DFT results

GGA-PBE gives a sheet of HfSn2S5Se an electron affinity of 5.49 eV.

AM05 gives a sheet of lead(II) oxide (biaxially strained in plane by +0.5%) an electron affinity of 1.68 eV.